Computed values

Cs2ReBr5Cl [I4mm] by r2SCAN+rVV10 -> occupation n_3p per Cl atom 5.5, VBM-referenced center of mass of the occupied Cl 3p partial DOS -2.74 eV